First-principles data

Compound, Space group, Case, Theory, Remark, Result
In2PAs, No. 6, "56% unlike-species pairs, Pm ordering", BLYP, doubtful: it includes the strain energy of another functional's geometry, "E − E(Pm order, 44% unlike pairs) -1.706 meV/atom"
PbCr2GeI2, -, "nanosheet, biaxially strained in plane by +1.5%", DFT (PBE), -, "maximum site-projected spin moment 3.931 μB; strain energy Es 1.518 meV/atom; average in-plane stress σ2D (+ tensile, − compressive) 0.893 N/m"
HfNbC2, P4/mmm, +0.8% biaxial strain in the (100) plane, PET-MAD-S 1.6 (machine-learned potential), -, lowest zone-center optical phonon frequency (negative if imaginary) 156.1 1/cm
CrHfF7, P21, -, PBE+U, -, maximum site-projected spin moment 2.910 μB
Sc5InAlN7, Cm, -2.4% biaxial strain in the (001) plane, DFT (PBEsol), -, harmonic mean of the directional hole effective masses 0.541 m_e; strain energy Es 19.86 meV/atom; ⟨σ∥⟩ (tension positive) -12.20 GPa
KNaMnF4, Amm2, -, DFT (r2SCAN), -, magnetization M 0.0 μB/atom
HfTiCN, No. 123, uniaxial strain ∥ [001]: +0.8%, DFT (PBEsol), -, a-axis lattice constant 3.148 Å; c lattice constant 4.405 Å; mass density 9.604 g/cm^3; average nearest-neighbour interatomic distance 2.202 Å; shortest center-to-vertex distance in the Hf coordination polyhedron 2.202 Å; maximum distance from Hf to its first-shell neighbors 2.226 Å
GaAl4As5 (gallium aluminum arsenide), No. 44, -, DFT (PBEsol), -, formation energy per atom -0.4 eV per atom
Pb2BiNbO6 (lead bismuth niobium oxide), No. 123, -, RPBE, doubtful: it includes the strain energy of another functional's geometry, formation energy per atom -1.4 eV per atom
MoSiC2, No. 156, uniaxial strain ∥ [0001]: +3%, DFT (PBEsol), -, average volume per atom 12 A^3/atom
Ni2Co2GeSi3, No. 6, "(001) plane strained biaxially by -1.5%, remaining dimensions unchanged", vdW-DF, -, calculated Eg 0.0 eV
AgK2SbI6, No. 225, at 2 GPa, DFT (PBE), -, average volume per atom 40 A^3/atom
In2GaAlAs4, Pmm2, -, r2SCAN0, -, calculated smallest valence-to-conduction band gap at the same k-point 1.745 eV
Sb2NAs, No. 115, -, DFT (LDA), -, DOS near EF (about ±0.2 eV) 0.262 states/eV per atom; average electron speed at the Fermi level 4.521 10⁵ m/s
AlGa2N3 (aluminum gallium nitride), No. 44, "(001) biaxial strain, ε = +1.5%", PET-OMat-S (machine-learned potential), -, lowest zone-center optical phonon frequency (negative if imaginary) 176.1 1/cm
Gd5Cd2Sb6 (gadolinium cadmium antimonide), No. 55, -, PBE+U, -, magnetization M 2.8 μB/atom
Tl2HI, No. 123, at 1 GPa, DFT (PBEsol), -, a-axis lattice constant 3.718 Å; c lattice constant 7.555 Å; mass density 8.533 g/cm^3; average nearest-neighbour interatomic distance 3.153 Å; Tl-site bond length averaged over the 9 nearest neighbours 3.234 Å
BaCaRu2O6 (barium calcium ruthenium oxide), No. 121, -, DFT (PBE), -, mass density 6.280 g/cm^3; average nearest-neighbour interatomic distance 2.128 Å; a-axis lattice constant 5.583 Å; c lattice constant 8.066 Å; Ba-site bond length averaged over the 8 nearest neighbours 2.748 Å
Cu2Mn2AsPb, P4mm, -, PW91, doubtful: it includes the strain energy of another functional's geometry, formation energy per atom 0.2 eV per atom
Bi2Sb2Se3Te3, No. 160, uniaxial strain ∥ [1-100]: -2%, PBE+D3(BJ), -, mean strain normal to the load axis 0.671 %
W3Pd8Ni12Si6 (tungsten palladium nickel silicide), No. 225, -, DFT (PBE), -, magnetization M 0.0 μB/atom
Cd4Zn2SeTe5, No. 25, "(010) biaxial strain, ε = +0.8%", DFT (PBEsol), -, harmonic mean of the directional hole effective masses 0.141 m_e; strain energy Es 0.798 meV/atom; ⟨σ∥⟩ (tension positive) 0.616 GPa
GaB3N2P2, No. 187, -, GFN1-xTB (tight binding), -, average volume per atom 14 A^3/atom
GeSi2N4, No. 11, "ε = +1% along [001], all other strain components zero", HSE06@PBE, -, calculated Eg 4.9 eV